Simulation summary

Crystal	Symmetry	System	Method	Remark	Smallest-magnitude principal value of the ⁹¹Zr hyperfine tensor [MHz]	Zirconium-91 principal hyperfine coupling (intermediate in magnitude) [MHz]	Largest-magnitude principal value of the ⁹¹Zr hyperfine tensor [MHz]
monoclinic ZrO2	P21/c	interstitial N, charge +2, spin 1/2, about C1 symmetry, nucleus: Zr with 7 O at 2.03 to 2.28 Å, 2.96 Å from the atom with the most spin	DFT-HSE06	the isotropic part is numerically unsure by about 3 MHz; the isotropic part lacks core polarization	-12.1	-12.3	-17.9